r²SCAN+U+rVV10 predicts that CrOCl (chromium(III) oxychloride) (#59) has an elastic constant C44 of 14.1 GPa, an elastic constant C55 of 16.9 GPa and an elastic constant C66 of 62.2 GPa. r2SCAN predicts that Cd2ZnS3 (Imm2) has an elastic constant C44 of 31.8 GPa, an elastic constant C55 of 31.1 GPa and an elastic constant C66 of 11.9 GPa. r2SCAN gives Mg2PtSn2 (P-1) an elastic constant C45 of -0.4 GPa, an elastic constant C46 of -0.1 GPa and an elastic constant C56 of 2.0 GPa. r2SCAN predicts that GaCaSrGeN (#11) has an elastic constant C44 of 34.9 GPa, an elastic constant C55 of 35.8 GPa, an elastic constant C66 of 34.9 GPa, an elastic constant C15 of 5.2 GPa, an elastic constant C25 of 5.4 GPa and an elastic constant C35 of 10.7 GPa. r2SCAN predicts that NbTiB₃ (#63) has an elastic constant C11 of 477 GPa, an elastic constant C12 of 137 GPa, an elastic constant C13 of 128 GPa, an elastic constant C22 of 594 GPa, an elastic constant C23 of 96.8 GPa and an elastic constant C33 of 615 GPa. r²SCAN+rVV10 gives La6AsP3S2 (C2/m) an elastic constant C46 of -10.1 GPa. r2SCAN gives VAg₂O₃F (#14) an elastic constant C46 of -3.0 GPa. r2SCAN gives In₂Pd₄Ti₃ (#12) an elastic constant C11 of 222 GPa, an elastic constant C12 of 132 GPa, an elastic constant C13 of 99.8 GPa, an elastic constant C22 of 215 GPa, an elastic constant C23 of 99.0 GPa and an elastic constant C33 of 224 GPa.